Formula & Space group & Theory & Result \\
\hline
CsRbOsO$_{4}$ & I$\bar{4}$, No. 82 & r²SCAN+rVV10 & DOS effective mass m$_{d}$* of the conduction band 3.9 mₑ; effective density of states for electrons at room temperature 2e+20 cm^-3; spacing of the two lowest CBs 0.23 eV; effective mass of holes 18 mₑ; density of states effective mass of holes 25 mₑ; valence band effective density of states N$_{v}$ at room temperature 3.1e+21 cm^-3 \\
GdNbO$_{4}$ & I4$_{1}$/a, No. 88 & r²SCAN & DOS effective mass m$_{d}$* of the conduction band 9.9 mₑ; effective density of states for electrons at room temperature 7.8e+20 cm^-3; energy difference from the first conduction band to the next with the same spin 0.02 eV; effective mass of holes 3.1 mₑ; density of states effective mass of holes 5.9 mₑ; valence band effective density of states N$_{v}$ at room temperature 3.6e+20 cm^-3 \\
CsIn$_{5}$Br$_{6}$ & C2/m, No. 12 & r²SCAN+rVV10 & DOS effective mass m$_{d}$* of the conduction band 0.44 mₑ; effective density of states for electrons at room temperature 7.3e+18 cm^-3; spacing of the two lowest CBs 0.37 eV; effective mass of holes 0.61 mₑ; density of states effective mass of holes 0.74 mₑ; valence band effective density of states N$_{v}$ at room temperature 1.6e+19 cm^-3 \\
CuHg$_{2}$AlTe$_{4}$ & Pmn2$_{1}$, No. 31 & r²SCAN+rVV10 & DOS effective mass m$_{d}$* of the conduction band 0.063 mₑ; effective density of states for electrons at room temperature 3.9e+17 cm^-3; spacing of the two lowest CBs 0.38 eV; effective mass of holes 0.73 mₑ; density of states effective mass of holes 0.90 mₑ; valence band effective density of states N$_{v}$ at room temperature 2.1e+19 cm^-3 \\
C$_{11}$H$_{8}$AuCl$_{2}$N & Cc, No. 9 & r²SCAN+rVV10 & DOS effective mass m$_{d}$* of the conduction band 5.5 mₑ; effective density of states for electrons at room temperature 3.2e+20 cm^-3; spacing of the two lowest CBs 0.00 eV; effective mass of holes 8.5 mₑ; density of states effective mass of holes 8.7 mₑ; valence band effective density of states N$_{v}$ at room temperature 6.4e+20 cm^-3 \\
BaCaMgSbAs & Cmc21 & r²SCAN+rVV10 & DOS effective mass m$_{d}$* of the conduction band 0.48 mₑ; effective density of states for electrons at room temperature 8.3e+18 cm^-3; spacing of the two lowest CBs 1.12 eV; effective mass of holes 0.42 mₑ; density of states effective mass of holes 0.59 mₑ; valence band effective density of states N$_{v}$ at room temperature 1.1e+19 cm^-3 \\
stillwellite-type LaSiBO$_{5}$ & P3$_{1}$21, No. 152 & r²SCAN & DOS effective mass m$_{d}$* of the conduction band 43 mₑ; effective density of states for electrons at room temperature 7e+21 cm^-3; spacing of the two lowest CBs 0.00 eV; effective mass of holes 1.5 mₑ; density of states effective mass of holes 2.9 mₑ; valence band effective density of states N$_{v}$ at room temperature 1.2e+20 cm^-3 \\
NH4NaLi2(SO4)2 & C2 & r²SCAN & DOS effective mass m$_{d}$* of the conduction band 0.60 mₑ; effective density of states for electrons at room temperature 1.2e+19 cm^-3; spacing of the two lowest CBs 0.55 eV; effective mass of holes 15 mₑ; density of states effective mass of holes 14 mₑ; valence band effective density of states N$_{v}$ at room temperature 1.3e+21 cm^-3 \\